Calculated properties

At the ωB97M-V//ωB97X-D3(BJ) level, gaseous MoCl4(thf)2 (name: tetrachlorobis(tetrahydrofuran)molybdenum) shows a Mo 4d share of the extra electron's orbital in the relaxed anion of 70 %, a Cl 3p share of the extra electron's orbital in the relaxed anion of 26 % and a root-mean-square radius of the extra electron's orbital in the relaxed anion of 1.7 Å.